Calculated properties

* iPrOH adsorbed on chlorinated monoclinic HfO2(-111), with 2.3 terminal Cl and 6.9 bridging Cl per nm², coverage 0.76 per nm², intact: HSE06-D3//r²SCAN+rVV10 (remark: not checked against measurements) adsorption energy, negative when adsorption is favourable -0.63 eV